Calculated properties

r²SCAN gives trigonal BeZn3Te4 in P3m1, No. 156 an a-axis lattice constant of 4.234 Å and a lattice parameter c of 13.98 Å.
r²SCAN gives Si_{Ge} (site 5 of 6) in monoclinic GeS2 in Pc, No. 7 (1/12 substitution) a calculated largest Eg near the Fermi energy of 2.741 eV and a calculated ε(lowest unoccupied) − ε(highest occupied) of 2.741 eV. Experiment gives undoped GeS2 (amorphous) an optical gap of 3.15 eV.
PBEsol+DMFT predicts that the monoclinic FeCo2 (110) surface in C2/m, No. 12 (slab thickness = 3.4 Å) has a long-time d-shell moment in the paramagnet (maximum over sites) of 2.792 μ_B and a largest instantaneous d-shell magnetic moment of 2.929 μ_B.
r2SCAN+D3(BJ) gives 4Hb-TaS2 a DOS near EF (about ±0.4 eV) of 0.506 states/eV per atom.
r²SCAN predicts that the hexagonal La3CoGa3Sn2 (10-10) surface in P-62m, No. 189 (slab thickness = 12.8 Å) has a calculated band gap Eg of 0.00 eV.
PET-OMat-S (machine-learned potential) gives Ru_{Fe} (13-fold site) in epsilon-Fe5Al8 (1/10 substitution) an energy of substitution of -0.58 eV.
HSE06 gives Ta_{Nb} in tetragonal LaNb2Al4 in I4/mmm, No. 139 (1/8 substitution) a DOS near EF (about ±0.4 eV) of 0.549 states/eV per atom.
LDA gives In_{i} (q = 0) in cubic InCoSb in F-43m, No. 216 (supercell of 24 atoms) a DOS near EF (about ±0.4 eV) of 0.523 states/eV per atom.
HISS predicts that Au_{Pt} in rhombohedral Nb7Pt in R-3m, No. 166 (1/4 substitution) has a DOS near EF (about ±0.4 eV) of 0.577 states/eV per atom.
BLYP gives orthorhombic MgScAg10 in Imm2, No. 44 a DOS near EF (about ±0.4 eV) of 0.419 states/eV per atom.
LDA gives the trigonal Ni2AgIn2 (11-20) surface in P3m1, No. 156 (slab thickness = 4.3 Å) (remark: doubtful) a DOS near EF (about ±0.2 eV) of 0.713 states/eV per atom.
BEEF-vdW predicts that Nb_{Re} in double perovskite Ba2CoReO6 (1/4 substitution) (remark: not the ground state) has a M_tot per cell of 10 μ_B and a largest local spin magnetic moment μ_spin of 2.509 μ_B.
HSE06 predicts that the orthorhombic Mg2YAu (100) surface in Cmcm, No. 63 (slab thickness = 10.9 Å) has a DOS near EF (about ±0.2 eV) of 0.523 states/eV per atom.
TASK predicts that orthorhombic Cu2SiSeTe2 in Cmc21, No. 36 has an electron effective mass m* of 0.51 mₑ.
LDA predicts that the hexagonal Sc3CoAl3Sn2 (10-10) surface in P-62m, No. 189 (slab thickness = 12.0 Å) has a WF of 3.99 eV.
r²SCAN predicts that Ca_{Mg} in tetragonal MgLa4Zn in P4/mmm, No. 123 (1/4 substitution) has an energy of substitution of 0.62 eV.